DFT results

| Compound | Symmetry | Functional | Calculated band gap [eV] |
|---|---|---|---|
| monoclinic K1 S1 Si1 Te2 Tl1 | C2/m | HSE | 2.10 |
| monoclinic Ge1 Li2 Np1 Se4 | P2/m | HSE | 0.99 |
| rhombohedral Au1 Ba8 Pt3 | R-3m | r²SCAN+rVV10 | 0.00 |
| monoclinic B1 Br3 P4 S3 | P2_1/m | HSE | 3.51 |
| monoclinic Ag1 Bi1 Mg3 | P2_1/m | HSE | 0.00 |
| tetragonal Au1 Mo1 Nb2 | P4/mmm | r²SCAN | 0.00 |
| tetragonal H1 Sb1 Sr1 Zn1 | P4/nmm | HSE | 0.40 |
| 9R-BaRhO3 | - | r²SCAN | 0.00 |